DFT results

We ran r²SCAN+rVV10 on bare Ir(100) following iodine adsorption, 10.2 × 10¹⁴ cm⁻² I added (1.18 nm² cell) (remark: a rebuilt layer, which a real surface needn't reach; from a provisional projection) and found that its mean ICOHP per I–Ir bond, added I with 1 Ir neighbours is -2.57 eV and its mean I-Ir bond order (ICOBI) for added I bonded to 1 Ir is 0.53.